Calculated properties

Within DFT (r2SCAN), CaBe₂As₂ (P3̄m1) is found to have a formation energy from the elements of -0.76 eV/atom.
Within DFT (r2SCAN), IrPt₃Cu₄As (Amm2) is found to have a formation energy from the elements of -0.08 eV/atom.
HfS₂ (hafnium disulfide) (P6₃/mmc) was studied in r2SCAN+D4, where its formation energy from the elements equals -1.57 eV/atom.
Within DFT (PBEsol), Cd2AsI (I-42d) is found to have a formation energy from the elements of -0.23 eV/atom.
Within HSE06+D3, MgCdCl4 (P2/m) is found to have a formation energy from the elements of -1.71 eV/atom.
Rb₃Er₂Cl₉ (P3̄m1) was studied in r2SCAN+rVV10, where its formation energy from the elements equals -2.56 eV/atom.
Within hybrid DFT (HSE06), AgZn2InS4 (I-4) is found to have a formation energy from the elements of -0.75 eV/atom.
Within r2SCAN+rVV10, PF₃·2HF (P1) is found to have a formation energy from the elements of -2.08 eV/atom.
Sr₁₈NiTi₆Si₂O₃₆ (Fmmm) was studied in DFT (r2SCAN), where its formation energy from the elements equals -3.15 eV/atom.
Within DFT (r2SCAN), TiFe₃Si₂ (P3̄m1) is found to have a formation energy from the elements of -0.45 eV/atom.
Within DFT (r2SCAN), RaO (Fm-3m) is found to have a formation energy from the elements of -2.53 eV/atom.
Within r2SCAN+rVV10, MoO₂Cl₂ (molybdenum(VI) dichloride dioxide) (Fmm2) is found to have a formation energy from the elements of -1.66 eV/atom. In the lab, MoO2Cl2 (phase not stated) shows a formation enthalpy of -171.4 kcal/mol (298 K).
Li₂PbSnBi₅Sb (R3m) was studied in r2SCAN+rVV10, where its formation energy from the elements equals -0.16 eV/atom.
alpha-nitrogen trifluoride (Pnma) was studied in r2SCAN+rVV10, where its formation energy from the elements equals -0.57 eV/atom.
Within DFT (r2SCAN), NaRuO₃ (Cmcm) is found to have a formation energy from the elements of -1.37 eV/atom.
CsNi2CoO6 (P-31m) was studied in r2SCAN+U, where its formation energy from the elements equals -1.16 eV/atom.
PtBe (P2₁3) was studied in DFT (r2SCAN), where its formation energy from the elements equals -0.65 eV/atom.
NdSbSe (Pnma) was studied in r2SCAN+rVV10, where its formation energy from the elements equals -1.53 eV/atom.
Within DFT (r2SCAN), MgAlSiP₃ (C222₁) is found to have a formation energy from the elements of -0.58 eV/atom.
Within DFT (r2SCAN), Li₃Nb₄O₁₂ (P1) is found to have a formation energy from the elements of -2.66 eV/atom.
CeTa₃S₆ (P6̄2m) was studied in DFT (r2SCAN), where its formation energy from the elements equals -1.56 eV/atom.
Sr₂CuNb₅O₁₀ (Pma2) was studied in DFT (r2SCAN), where its formation energy from the elements equals -2.67 eV/atom.
Within DFT (r2SCAN), Ba₂AlTaO₆ (barium aluminum tantalate) (Fm3̄m) is found to have a formation energy from the elements of -3.30 eV/atom.
LaPrFeN₂ (Pnma) was studied in DFT (r2SCAN), where its formation energy from the elements equals -1.18 eV/atom.
WN₂ (tungsten dinitride) (Fd3̄m) was studied in hybrid DFT (HSE06), where its formation energy from the elements equals -0.15 eV/atom.
Ca₂La₃Nb₃O₁₄ (P1) was studied in DFT (r2SCAN), where its formation energy from the elements equals -3.42 eV/atom.
Bi₃Cu₉Cd₃SnS₁₃ (R3) was studied in hybrid DFT (HSE06), where its formation energy from the elements equals -0.42 eV/atom.
MnOsAl4 (P4/mmm) was studied in DFT (r2SCAN), where its formation energy from the elements equals -0.41 eV/atom.
Within optB86b-vdW, GeSe (Pmc21) (no spin) is found to have a formation energy from the elements of -0.24 eV/atom. As measured, GeSe (Pnma) has a formation enthalpy of -50.3 kJ/mol, or -0.261 eV/atom (298.15 K, fluorine combustion calorimetry).
V4W5O25 (I-4) was studied in r2SCAN+U, where its formation energy from the elements equals -2.13 eV/atom.
Hf4CN3 (Pmmm) was studied in DFT (PBEsol), where its formation energy from the elements equals -1.70 eV/atom.
Within r2SCAN+rVV10, Na₃AgTe₂ (Ibam) is found to have a formation energy from the elements of -0.81 eV/atom.